a free-standing (001) film of 6 cation layers cut from polar orthorhombic (Pca21) ZrO2, polar axis c, at +3% biaxial strain, with 1 × (OH⁻ added on the positive face and H⁺ added on the negative face) per 28 Å² cell
functional: HSE06 on r²SCAN+rVV10 geometries
remark: not checked against measurements; includes the effect of the field from its faces' net charge; rough, as the bare film leaves this phase
reaction energy relative to the bare film per pair of charges added to the surfaces, with uptake of H2O (negative if favorable): 0.009 eV

Ru(0001), with a quarter layer of O in hcp hollows (2×2), reaction HfCl4 → HfCl3* + Cl*, 1.01 nm² cell, gas at 10 Pa
functional: transition-state theory on optB88-vdW//r²SCAN+rVV10
remark: r2SCAN+rVV10 missed its lab check on sticking probabilities; the product can fall back, so it assumes a further step that takes 1 s
log10(r_net / s⁻¹) per site at 150 °C, competing reactions neglected: -1.0
log10(r_net / s⁻¹) per site at 250 °C, competing reactions neglected: -0.8
log10(r_net / s⁻¹) per site at 350 °C, competing reactions neglected: -0.7
log10(r_net / s⁻¹) per site at 450 °C, competing reactions neglected: -0.6

4H-SiC (P63mc), Zn on Si's site, 4H polytype, charge +1, spin 3/2, on the hexagonal site of Si, about C3v symmetry, nucleus: Si with 4 C at 1.87 to 1.89 Å, 1.87 Å from the atom with the most spin, mean of 6 alike
functional: PBEsol on HSE06 geometries
remark: the isotropic part lacks core polarization
Fermi-contact hyperfine coupling a for silicon-29: 4.59 MHz
anisotropic part b of the silicon-29 hyperfine interaction (where A∥ = a + 2b): -0.51 MHz

a-InGaZnO4 model prepared by cooling at 270 K/ps, O atom (bonded to 1 In, 1 Ga and 1 Zn; to 1 In, 1 Ga and 2 Zn without the defect; 2.76 Å from the defect) at an O vacancy (charge 0; the missing O was bonded to 3 In and 1 Ga; nearest metals In at 1.5 Å, In at 2.1 Å, In at 2.4 Å, Ga at 2.8 Å and In at 3.7 Å)
functional: r²SCAN
remark: such values missed their lab check; a learned potential made the glass; the sign means little, as η is near 1
C_Q(¹⁷O): 3.10 MHz
quadrupolar asymmetry parameter η_Q: 0.93